{"formula": "bixbyite In2O3", "sg": "Ia-3", "case": "Ni on In's site, charge -1, spin 1, on the In site with 6 O at a mean 2.18 Å, about S6 symmetry, nucleus: In with 6 O at 2.17 to 2.19 Å, 5.08 Å from the atom with the most spin, mean of 6 alike", "xc": "HSE06 hybrid DFT", "¹¹⁵In nuclear quadrupole coupling constant [MHz]": 152, "EFG asymmetry parameter η": 0.01, "atomic spin population (Voronoi partitioning) [electrons]": 0.000}
{"formula": "freestanding (100)-oriented cubic Fm-3m HfO2 thin film with a thickness of 8 cation layers", "case": "bare surfaces, constrained to its original symmetry", "xc": "one-shot HSE06 on r²SCAN+rVV10 orbitals and geometries", "remark": "not checked against measurements; keeps its phase only while its symmetry is held; the k-mesh can miss a band edge", "electron affinity (EA) based on the bulk conduction band edge, averaged over the top and bottom surfaces [eV]": 3.41}
{"formula": "reaction MoO2(acac)2(g) + 1/6 O3(g) → Mo(s) + 7/2 CH3CHO(g) + 3 CO(g)", "case": "acac: acetylacetonate", "xc": "r²SCAN+rVV10//rev-vdW-DF2", "remark": "this method missed its lab check, putting depositions too far uphill", "ΔE_elec of reaction [eV]": 5.94, "ΔrG at 200 °C, pi = 1 bar for every gas [eV]": 1.23, "ΔrG at 300 °C, pi = 1 bar for every gas [eV]": 0.35, "ΔrG at 400 °C, pi = 1 bar for every gas [eV]": -0.53}
{"formula": "BaNi12B6", "sg": "R-3m", "case": "r2SCAN structure", "xc": "r²SCAN + Boltzmann transport with a constant mean free path", "remark": "this method missed its lab check; the bands' parts of the mean Hall coefficient nearly cancel, so unequal scattering could change even its sign", "Hall carrier density at 295 K from the absolute value of the average Hall coefficient [×10²² cm⁻³]": 6.57, "Hall mobility at 295 K normalized to a 1 nm mean free path [cm² V⁻¹ s⁻¹]": 0.601}
{"formula": "amorphous indium gallium zinc oxide with an atomic ratio of In:Ga:Zn = 2:1:2", "case": "Ga atom (bonded to 4 O at 1.84 to 1.97 Å), non-defective cell, melt-quench realization 3", "xc": "HSE06 on r²SCAN geometries", "remark": "such values missed their lab check; a learned potential made the glass", "⁷¹Ga quadrupolar coupling constant C_Q [MHz]": 28.6}
{"formula": "Ge-I", "case": "Pt at an interstitial site (Pt_i), in the most stable geometry along its diffusion pathway", "xc": "DFT (PBEsol)", "remark": "the same calculation in r2SCAN missed its lab check", "relaxation volume in charge state 0 [Å^3]": 17.5}
{"formula": "amorphous Si3N4 with 4.3 NH2 and 4.3 NH per nm²", "case": "etch step (*N)3SiF + H2O(g) → (*N)2SiF(OH) + *NH (H2O breaking the Si-N back bond), at the Si that starts bonded to F at 1.61, N at 1.74, N at 1.74 and N at 1.75 Å, whose 1.74 Å bond breaks, 1.16 nm² cell", "xc": "r²SCAN+rVV10", "remark": "its edge-sharing tetrahedra may be unusually reactive; one patch of a glass that a learned potential made; one site of one small amorphous model; the surface is metastable, as it has a lower form", "ZPE correction to the reaction energy (separated reactants → product) [eV]": 0.11}
{"formula": "the aqueous oxidation of the Si-Si bond of Si(SiH3)3-SiH3 (a cluster model of silicon) by HO2⁻", "case": "3 further explicit waters, etchant at 1 mol/L, an alternative to the lowest path found, multistep oxidation", "xc": "LC-ωPBE-D3(BJ)/SMD//B3LYP-D4", "remark": "this method missed its lab check; a structure keeps a stray imaginary mode", "largest free energy barrier at 25 °C measured from the reactants or any preceding minimum [kJ/mol]": 71.3}